DFT results

revPBE run on HfZr₃O₈ [P4̄m2], neutral hafnium monovacancy (V_Hf), simulation box of 48 atoms finished: net spin magnetic moment per cell = 4 μ_B, largest atomic spin magnetic moment = 0.682 μ_B
PBE run on InGa4AlN6 [P3m1], neutral Ga interstitial, 36-atom cell finished: net spin magnetic moment per cell = 0.995 μ_B, largest atomic spin magnetic moment = 0.176 μ_B
PBE run on In2Al2N3As [Pm], Si substituting for As, 1 in 4 (remark: doubtful) finished: net spin magnetic moment per cell = 0.387 μ_B, largest atomic spin magnetic moment = 0.181 μ_B
LDA run on α-silicon nitride, silicon-site gallium (Ga_Si) (site 1 of 2), 1 of 12 replaced (remark: doubtful) finished: net spin magnetic moment per cell = 0.480 μ_B, largest atomic spin magnetic moment = 0.136 μ_B
r2SCAN run on Al3InSb4 [P-43m], neutral Al-on-Sb antisite, 32-atom cell (remark: doubtful) finished: net spin magnetic moment per cell = 0.249 μ_B, largest atomic spin magnetic moment = 0.014 μ_B
PBEsol run on GaAl₃O₆ [R3], aluminum-site tin (Sn_Al) (site 2 of 3), 8.33% Sn doping (remark: doubtful) finished: net spin magnetic moment per cell = 0.926 μ_B
PBE+D3(BJ) run on InGaSeTe [P3m1], selenium-site nitrogen (N_Se) (next to 3 In), 1 of 8 replaced (remark: doubtful) finished: net spin magnetic moment per cell = 0.334 μ_B, largest atomic spin magnetic moment = 0.059 μ_B
PBE run on InGaAl₂O₆ [R3], indium-site titanium (Ti_In), 1 of 4 replaced finished: net spin magnetic moment per cell = 0.926 μ_B, largest atomic spin magnetic moment = 0.814 μ_B
rSCAN run on Ga₃P₂As [I4̄m2], neutral gallium monovacancy (V_Ga) (next to 4 P), simulation box of 30 atoms finished: net spin magnetic moment per cell = 1.094 μ_B, largest atomic spin magnetic moment = 0.074 μ_B
mBJ run on LiCa3MgB3N6 [R-3m], C substituting for N, 1 in 12 finished: net spin magnetic moment per cell = 1 μ_B, largest atomic spin magnetic moment = 0.311 μ_B
PBEsol run on Hf₂Ti₂VN₅ [I4mm], nitrogen-site carbon (C_N) (next to 4 Hf and 2 Ti), 20% C doping (remark: doubtful) finished: net spin magnetic moment per cell = 0.380 μ_B, largest atomic spin magnetic moment = 0.343 μ_B
RPBE run on yttrium tantalate [P2₁], neutral yttrium interstitial (Yᵢ), simulation box of 24 atoms finished: net spin magnetic moment per cell = 1 μ_B, largest atomic spin magnetic moment = 0.360 μ_B
r2SCAN run on ScPb₂NbO₆ [Amm2], oxygen-site nitrogen (N_O) (next to 1 Nb, 1 Pb and 1 Sc), 16.7% N doping finished: net spin magnetic moment per cell = 1 μ_B, largest atomic spin magnetic moment = 0.290 μ_B
PBEsol run on ScAlN₂ [P4/mmm], neutral scandium monovacancy (V_Sc), simulation box of 32 atoms (remark: doubtful) finished: net spin magnetic moment per cell = 0.454 μ_B, largest atomic spin magnetic moment = 0.078 μ_B
PBEsol run on Li₇SbO₆ [R3], neutral lithium interstitial (Liᵢ), simulation box of 28 atoms (remark: doubtful) finished: net spin magnetic moment per cell = 0.439 μ_B, largest atomic spin magnetic moment = 0.112 μ_B
LDA run on β-indium monoselenide, neutral indium antisite on the selenium site (In_Se), simulation box of 32 atoms (remark: doubtful) finished: net spin magnetic moment per cell = 0.000 μ_B, largest atomic spin magnetic moment = 0.000 μ_B
LDA run on Ge3Si [P-1], Mn substituting for Si, 1 in 8 finished: net spin magnetic moment per cell = 3 μ_B, largest atomic spin magnetic moment = 3.079 μ_B
r2SCAN+D3(BJ) run on tetragonal potassium niobate, neutral oxygen monovacancy (V_O) (next to 1 Nb), simulation box of 30 atoms (remark: doubtful: the moment doesn't fit the electron count, so bands are partly filled on this k-mesh) finished: net spin magnetic moment per cell = 0.623 μ_B, largest atomic spin magnetic moment = 0.052 μ_B
PBEsol run on Zr₃TiO₈ [I4̄2m], neutral interstitial hydrogen (Hᵢ), simulation box of 24 atoms finished: net spin magnetic moment per cell = 1 μ_B, largest atomic spin magnetic moment = 0.347 μ_B
PBEsol run on LaYAl₂O₆ [R32], aluminum-site silicon (Si_Al), 1 of 8 replaced (remark: doubtful) finished: net spin magnetic moment per cell = 0.394 μ_B, largest atomic spin magnetic moment = 0.040 μ_B
vdW-DF-cx run on W₂Mo₂S₇Se [Cm], tungsten-site antimony (Sb_W) (site 2 of 2), 1 of 4 replaced (remark: doubtful) finished: net spin magnetic moment per cell = 0.000 μ_B, largest atomic spin magnetic moment = 0.000 μ_B
vdW-DF-C09 run on W₃MoSe₈ [Pmm2], neutral tungsten monovacancy (V_W) (site 1 of 3), simulation box of 24 atoms (remark: doubtful: the moment doesn't fit the electron count, so bands are partly filled on this k-mesh) finished: net spin magnetic moment per cell = 0.696 μ_B, largest atomic spin magnetic moment = 0.082 μ_B
revPBE run on Ti2NbVO8 [P1], Pb substituting for Ti (site 2 of 2), 1 in 6 finished: net spin magnetic moment per cell = 4 μ_B, largest atomic spin magnetic moment = 1.440 μ_B
PBE run on yttrium orthoaluminate [R32], neutral interstitial hydrogen (Hᵢ), simulation box of 40 atoms finished: net spin magnetic moment per cell = 1 μ_B, largest atomic spin magnetic moment = 0.081 μ_B